First-principles data

ordered Mg₀.₅Cd₀.₅Se in P3m1, no. 156 by GGA-PBE -> cell volume per atom 28.2 A^3/atom
IrRh₂Sn in I4/mmm, no. 139 by GGA-PBEsol -> enthalpy of formation -0.16 eV atom⁻¹
ScCo2Si2 in I4/mmm, (100) surface, 5.6 Å film by GGA-PBE -> vacuum work function 4.46 eV
CoIrSi₄ in P4/mmm, no. 123 by vdW-DF (remark: doubtful: it includes the strain energy of another functional's geometry) -> enthalpy of formation -0.24 eV atom⁻¹